Calculated properties

Task: estimate the SCAN result for AlBNAs (space group R3m) (remark: without LO-TO splitting).
Answer: highest zone-center phonon 848 cm-1

Q: What does PBEsol give for TaIr2Al (space group P4/mmm) (remark: without LO-TO splitting)?
A: The highest zone-center phonon is 359 cm-1.